crystal	system	functional	remark	log10 of the uptake rate on Cu(111) over that on SiOCH (150 °C)	log10 of the uptake rate on Cu(111) over that on SiOCH (250 °C)	log10 of the uptake rate on Cu(111) over that on SiOCH (350 °C)
adsorbate-free Cu(111) against model SiOCH (methylated a-SiO$_2$, 2.8 Si-bound CH$_3$ and 1.4 OH per square nanometre)	initial uptake of bis(cyclopentadienyl)cobalt after the inhibitor acetic acid (100 Pa; a layer with a one-molecule gap in each cell wherever it stays, which leaves SiOCH with none), precursor at 10 Pa	transition-state theory on r2SCAN+rVV10 (no better than guessing on published processes)	this method missed its lab check on sticking probabilities; first steps on ideal surfaces, not a film's selectivity; one patch of a glass that a learned potential made; the slab may have a lower form; this approach missed its lab check on selectivity; uptake on Cu(111) is rough	-7.2	-6.0	-5.2